We ran HSE06 on N$_{O}$–Al$_{Ge}$ in α-quartz germanium oxide (charge 0, spin 1, about C1 symmetry, nucleus: O with 2 Ge at 1.75 Å, 3.18 Å from the atom with the most spin) and found that its principal component of A(¹⁷O) with the smallest absolute value is -1.64 MHz, its principal component of A(¹⁷O) with the second-largest magnitude is -1.68 MHz, its principal component of A(¹⁷O) with the largest absolute value is -4.50 MHz and its core correction A$_{1c}$ to the ¹⁷O Fermi-contact hyperfine coupling is 0.52 MHz.